Calculated properties

formula & space group & case & measured & theory & remark & result \\
\hline
chromium monosilicide (CrSi) & P2$_{1}$3, #198 & (001) slab, 9.1-Å-thick slab & CrSi (P213): work function = 3.47 eV (298 K) & DFT-PBEsol & doubtful & electron work function 4.4 eV \\
KPt$_{2}$Se$_{3}$ & R$\bar{3}$m, #166 & Au$_{\mathrm{Pt}}$ (6-fold site), 1/8 substitution & - & DFT-PBE & doubtful & M$_{tot}$ per cell 1 μ_B; largest local magnetic moment (spin contribution) 0.182 μ_B \\
ordered Sn$_{0.5}$Ge$_{0.5}$ & P$\bar{3}$m1, #164 & - & - & DFT-r2SCAN & - & density of states N(E) averaged over approximately E$_{F}$ ± 0.4 eV 0.470 states/eV per atom \\
PtPdGe$_{2}$ (010) surface & Pmc2$_{1}$, #26 & 12.3-Å-thick slab & - & DFT-PBEsol & - & surface energy 1.8 J m⁻² \\